Simulation summary

According to DFT (r2SCAN), zinc antimony nitride (Zn2SbN3) (Cmc21) (keeping the Zn2PN3 lattice) has a mean distance to the nearest neighbour of 1.880 Å and a mean distance from the Sb site to its 4 nearest neighbours of 1.907 Å.
At the DFT (r2SCAN) level, NiCoZrHf (Amm2) (under biaxial strain of +2% in the (001) plane, other dimensions fixed) shows a mean distance to the nearest neighbour of 2.669 Å, a shortest distance from Zr to its first shell of neighbours of 2.694 Å and a longest distance from Zr to its first shell of neighbours of 2.727 Å.
According to DFT (r2SCAN), Pb2SeTe (R-3m) (under biaxial strain of +3% in the (0001) plane, other dimensions fixed) has a mean distance to the nearest neighbour of 3.224 Å, a shortest distance from Te to its first shell of neighbours of 3.305 Å and a longest distance from Te to its first shell of neighbours of 3.310 Å.
According to DFT (r2SCAN), ZrAlGa2 (P4/mmm) (on the lattice of ZrZnGa2) has a mean distance to the nearest neighbour of 2.850 Å and a mean distance from the Al site to its 12 nearest neighbours of 2.859 Å.
At the DFT (r2SCAN) level, GaAl3O4 (P1) (uniaxial ε_[001] = +2.4%, ε⊥ = 0) shows a mean distance to the nearest neighbour of 1.816 Å, a shortest distance from Ga to its first shell of neighbours of 1.950 Å and a longest distance from Ga to its first shell of neighbours of 1.958 Å.
According to DFT (r2SCAN), SnHgSr (P63mc) (uniaxial ε_[0001] = +2%, ε⊥ = 0) has a mean distance to the nearest neighbour of 3.058 Å, a shortest distance from Sr to its first shell of neighbours of 3.355 Å and a longest distance from Sr to its first shell of neighbours of 4.262 Å.
At the DFT (r2SCAN) level, Cd2Sr2SiGe (P4mm) (keeping the Sr2Mg2SiGe lattice) shows a mean distance to the nearest neighbour of 2.993 Å and a mean distance from the Cd site to its 4 nearest neighbours of 2.851 Å.
At the DFT (r2SCAN) level, MgSrSe2 (R3m) (keeping the CaMgSe2 lattice) shows a mean distance to the nearest neighbour of 2.786 Å and a mean distance from the Sr site to its 6 nearest neighbours of 3.019 Å.
At the DFT (r2SCAN) level, Pt3CdO6 (Cmmm) (on the lattice of Pt3ZnO6) shows a mean distance to the nearest neighbour of 2.000 Å and a mean distance from the Cd site to its 8 nearest neighbours of 2.347 Å.
According to DFT (r2SCAN), Sc2IrAg (Fm-3m) (on the lattice of Sc2IrCu) has a mean distance to the nearest neighbour of 2.790 Å and a mean distance from the Ag site to its 8 nearest neighbours of 2.790 Å.
At the DFT (r2SCAN) level, SnBa3O (Pm-3m) (keeping the Sr3SnO lattice) shows a mean distance to the nearest neighbour of 2.786 Å and a mean distance from the Ba site to its 2 nearest neighbours of 2.573 Å.
According to DFT (r2SCAN), V2ZrN3 (P4/nmm) (keeping the ZrTi2N3 lattice) has a mean distance to the nearest neighbour of 2.037 Å and a mean distance from the V site to its 6 nearest neighbours of 2.167 Å.
At the DFT (r2SCAN) level, Cd2MgPClI2 (Pm) (keeping the MgCd2AsClI2 lattice) shows a mean distance to the nearest neighbour of 2.596 Å and a mean distance from the P site to its 4 nearest neighbours of 2.485 Å.
At the DFT (r2SCAN) level, NiCu5Pt2 (I4/mmm) (under biaxial strain of +2% in the (100) plane, other dimensions fixed) shows a mean distance to the nearest neighbour of 2.591 Å, a shortest distance from Cu to its first shell of neighbours of 2.591 Å and a longest distance from Cu to its first shell of neighbours of 2.643 Å.
According to DFT (r2SCAN), RhGaLi2O4 (P2/m) (keeping the Li2InRhO4 lattice) has a mean distance to the nearest neighbour of 2.089 Å and a mean distance from the Ga site to its 6 nearest neighbours of 2.049 Å.
At the DFT (r2SCAN) level, Sn2Ge2SSe3 (R3m) (uniaxial ε_[11-20] = +1.5%, ε⊥ = 0) shows a mean distance to the nearest neighbour of 2.702 Å, a shortest distance from Sn to its first shell of neighbours of 2.697 Å and a longest distance from Sn to its first shell of neighbours of 3.357 Å.